Computed values

1. amorphous InGaZnO4 (cooled at 270 K/ps), In atom (bonded to 5 O; 3.90 Å from the defect) at an O vacancy holding one H (charge +1; as H on metal; the missing O was bonded to 1 In and 2 Ga; nearest metals Ga at 1.8 Å, Ga at 2.0 Å, In at 2.5 Å, In at 3.2 Å and Zn at 3.2 Å): HSE06 on r²SCAN geometries (remark: such values missed their lab check, which had only other elements; a learned potential made the glass; includes a lasting rearrangement of the glass) quadrupole coupling C_Q of ¹¹⁵In -271 MHz